Crystal & Symmetry & System & Functional & Result \\
\hline
Ti$_4$CoS$_8$ & C2/m, #12 & - & DFT-r2SCAN & ρλ along the worst axis 85.3 ×10⁻¹⁶ Ω m²; current spin polarisation P -27 % \\
C$_8$H$_7$Br$_2$NO & P2$_1$/c, #14 & - & r2SCAN+rVV10 & n(C 2p) per atom summed over filled states 2.6; centroid of the occupied C 2p PDOS (E$_{VBM}$ = 0) -5.64 eV; n(H 1s) per atom summed over filled states 0.6; centroid of the occupied H 1s PDOS (E$_{VBM}$ = 0) -6.50 eV; n(O 2p) per atom summed over filled states 4.6; centroid of the occupied O 2p PDOS (E$_{VBM}$ = 0) -4.19 eV \\
Mn$_3$ClF$_5$ & Cmmm, #65 & - & r2SCAN+U & Bader partial charge averaged over Mn sites 1.63 e; Bader partial charge averaged over Cl sites -0.73 e; Bader partial charge averaged over F sites -0.83 e \\
NiSrSiN & P4/nmm, #129 & - & DFT-r2SCAN & distance between the nearest silicon and nitrogen atoms 1.69 Å; distance between the nearest nickel and silicon atoms 2.31 Å; distance between the nearest strontium and nitrogen atoms 2.62 Å \\
SnYLa & I4/mmm, #139 & 119Sn Mössbauer spectrum & DFT-r2SCAN & isomeric shift of Sn referred to CaSnO$_3$ or SnO$_2$ 1.78 mm/s; Sn quadrupole splitting 0.21 mm/s; Sn-site V$_{zz}$ -2.50 ×10²¹ V/m²; asymmetry parameter of the electric field gradient at Sn 0.00 \\
Sc2GaC & P63/mmc & - & DFT-r2SCAN & R at λ = 450 nm 41 %; R at λ = 550 nm 50 %; R at λ = 633 nm 55 %; R at λ = 650 nm 56 % \\
Ga$_6$Mg & P4/mmm, #123 & - & DFT-r2SCAN & interband ε$_2$ at 0.5 eV 82; interband ε$_2$ at 0.75 eV 75; interband ε$_2$ at 1 eV 68; interband ε$_2$ at 1.25 eV 51; interband ε$_2$ at 1.5 eV 52; interband ε$_2$ at 2 eV 33 \\
GaAg$_4$La$_5$ & P4/mmm, #123 & - & DFT-r2SCAN & ρλ along the worst axis 21.5 ×10⁻¹⁶ Ω m²; current spin polarisation P -8 % \\